First-principles data

transition-state theory on ωB97M-V//r2SCAN+rVV10 gives the reaction [C6H5O3P]H* + HfCl4 → [C6H5O3P]HfCl3* + HCl at a full inhibitor layer of phenylphosphonic acid (bound by PhPO3H2 + OH* → PC6H6O3* + H2O; 3.4 per nm²) on a-SiO$_{2}$ (4.1 OH/nm²) (1.45 nm² cell, gas at 10 Pa) (remark: not checked against measurements; a chelated product may be lower; no saddle was found; one patch of a glass that a learned potential made; the products lie above the transition state; the slab has a lower form; with estimated vibrations) a log10 of the net rate per site in s⁻¹, ignoring competing reactions (150 °C) of -3.6.
ωB97M-V//r2SCAN+rVV10 predicts that the reaction C7H18NO3Si* + H* → C7H19NO3Si at a full inhibitor layer of (3-aminopropyl)triethoxysilane (bound by APTES + H* → SiC7H18NO2* + C2H6O; 1.7 per nm²) on a-HfO$_{2}$ (6.7 OH/nm²) (1.19 nm² cell) (remark: r2SCAN+rVV10 missed its lab check on layers' densities and losses; one patch of a glass that a learned potential made; the reference surface relaxed to a lower form) has an activation barrier of 1.49 eV, a reaction energy (to the adsorbed products) of 1.29 eV, a reaction energy (to the separated products) of 4.36 eV and a desorption energy of the gaseous product of 3.07 eV.
transition-state theory on rev-vdW-DF2//r2SCAN+rVV10 gives the reaction C4H7O2* → C3H7* + CO2 at a full inhibitor layer of butanoic acid (bound by nPrCOOH → C4H7O2* + ½ H2; 6.1 per nm²) on clean (111) surface of copper (1.48 nm² cell) (remark: r2SCAN+rVV10 missed its lab check on layers' densities and losses; with estimated vibrations) a Arrhenius activation energy of the forward reaction (250 °C) of 2.71 eV, a log10 of the rate constant of the forward reaction in s⁻¹ (250 °C) of -12.9 and a log10 of the reverse rate constant in s⁻¹ (250 °C) of 9.0.
transition-state theory on r2SCAN+rVV10 predicts that the reaction Mo(cht)(CO)3 → Mo(cht)(CO)2* + CO* (and then CO leaves to the gas; Mo(cht)(CO)3 = tricarbonyl(cycloheptatriene)molybdenum) at a full inhibitor layer of acetylacetone (enol) (bound by Hacac → C5H7O2* + ½ H2; 3.4 per nm²), less one molecule per cell, on bare TiN(100) (1.78 nm² cell, gas at 10 Pa) (remark: not checked against measurements; a spectator ligand has slipped on or left its metal; with estimated vibrations) has a log10 of the net rate per site in s⁻¹, ignoring competing reactions (150 °C) of -9.4, a log10 of the net rate per site in s⁻¹, ignoring competing reactions (250 °C) of -7.6 and a log10 of the net rate per site in s⁻¹, ignoring competing reactions (350 °C) of -6.5.